Computed values

formula	space group	case	method	remark	result
orthorhombic Cs2BiVO6	Pnma, no. 62	temperature: 900, bands: hse06, carriers: electrons, doping: 19	AMSET without the carriers' screening of phonons (r²SCAN's bands fitted to HSE06's, with spin-orbit coupling)	-	mobility of electrons at 900 K by AMSET 1 cm²/(V s); mobility of electrons at 900 K by AMSET along the second-best axis 0.0 cm²/(V s); share of polar phonons in the pure crystal's scattering of electrons at 900 K 88 %; rate at which polar phonons scatter electrons in the pure crystal at 900 K 1628.1 per ps; mobility with 10¹⁹ electrons per cm³ at 900 K by AMSET 1 cm²/(V s); conductivity with 10¹⁹ electrons per cm³ at 900 K by AMSET 1 S/cm
triclinic Zr4O7(O2)	P1, no. 1	-	DD-r²SCANH with spin-orbit coupling	-	excess of the least direct gap over the band gap by DD-r2SCANH 0.05 eV
cubic HgCdTe2(210) surface	P213, no. 198	-	DFT (r2SCAN)	-	surface energy 0.23 J/m2
trigonal CuBe2CrO4	P-3m1, no. 164	-	r²SCAN+U	-	density 4.70 g/cm³; energy above competing phases 41 meV/atom
WOCl4	I4	-	r²SCAN+rVV10	-	shear modulus 11 GPa; Young's modulus 27 GPa
cubic HfCo5	F-43m, no. 216	-	DFT (r2SCAN)	-	density 10.52 g/cm³; energy above competing phases 43 meV/atom; cohesive energy 5.12 eV/atom; states at Fermi level 0.97 per eV per atom
cubic Sc3ZrN3	I-43m, no. 217	-	DFT (r2SCAN)	-	net magnetic moment 0.00 μB/atom
BaZr2Ti4O13	C2/m	-	r²SCANh	-	net magnetic moment 0.00 μB/atom
Au2InAlTe4	I-4	(110) surface	DFT (r2SCAN)	-	surface energy 0.20 J/m2
rhombohedral Tl8CaO5	R-3m, no. 166	-	DFT (r2SCAN)	-	bulk modulus 25 GPa
trigonal In2Sn(01-11) surface	P-3m1, no. 164	-	r²SCAN+rVV10	perhaps lowered by a distortion	surface energy 0.44 J/m2
YMoB4	Pbam	(211) surface	r²SCAN+rVV10	-	surface energy 2.75 J/m2